Computed values

With SevenNet-0 (machine-learned potential), we obtain for cubic MgTiFe4 (F-43m, No. 216) a VRH shear modulus G of 62.99 GPa, an E_VRH of 165.1 GPa, an elastic stiffness constant C11 of 210.2 GPa, an elastic stiffness constant C12 of 112.5 GPa, an elastic stiffness constant C44 of 74.66 GPa and a Poisson's ratio (Voigt–Reuss–Hill average) of 0.310. Calculations on trigonal Ti3SbO2 (P-3m1, No. 164) with WC yield a calculated Eg of 0.00 eV. With r2SCAN meta-GGA, we obtain for MgHgZn2Se2S2 (Cm) a bulk modulus B0 of 60 GPa. With r2SCAN meta-GGA, we obtain for trigonal KCdCrBr6 (P312, No. 149) (+1% (0001) biaxial strain, out-of-plane dimension fixed) a magnetic moment of 0.33 Bohr magnetons per atom.